[DFT-HSE06] Lu2ZrO5, slab model of the (001) surface, about 11 Å thick (on the ordered crystal's own axes): calculated energy band gap = 4.50 eV
[DFT-HSE06] tetragonal ScNiAlN in P4/nmm: calculated energy band gap = 0.00 eV
[DFT-HSE06] tetragonal Ti3Au5(110) in P4/mmm, 7.2 Å film: calculated energy band gap = 0.00 eV
[DFT-HSE06] tetragonal RbKCaH4(100) in I4mm, 6.6 Å film: calculated energy band gap = 3.86 eV
[TM] Mg2La2Bi2O in I4/mmm: calculated energy band gap = 0.00 eV
[DFT-HSE06] tetragonal Pd3Au(100) in I4/mmm, 7.9 Å film: calculated energy band gap = 0.00 eV
[DFT-HSE06] rhombohedral Mg4RhAu2Ag(11-20) in R-3m, 4.5 Å film: calculated energy band gap = 0.00 eV
[DFT-r2SCAN] tetragonal LaYAgAl(110) in P4mm, 10.1 Å film: calculated energy band gap = 0.00 eV
[evGW0@r2SCAN] monoclinic Pt4Ag2Se5S in Cm (remark: doubtful: the gap is so narrow that the bands may be crossed or inverted): calculated energy band gap = 0.09 eV
[HISS] Ti6In2O in Fm-3m: calculated energy band gap = 0.31 eV
[HSE12s] BaAg2SiS2Te2 in C2, (100) surface, 10.7 Å film: calculated energy band gap = 2.27 eV
[HISS] monoclinic BaIn3Bi2(110) in C2/m, 15.9 Å film: calculated energy band gap = 0.00 eV
[HSE06+D3] rhombohedral Bi2S2Te in R-3m, nanosheet, 1 layer: calculated energy band gap = 1.91 eV
[DFT-HSE06] tetragonal Co3Pt(100) in I4/mmm, 9.0 Å film: calculated energy band gap = 0.00 eV
[DFT-PBEsol] tetragonal hafnium dioxide in P42/nmc: calculated energy band gap = 4.64 eV [expt.: HfO2 (amorphous): band gap 5.7 eV (electron energy loss spectroscopy)]
[DFT-HSE06] rhombohedral CuBiS2 in R-3m: calculated energy band gap = 1.61 eV [expt.: CuBiS2 (Pnma): band gap 1.65 eV]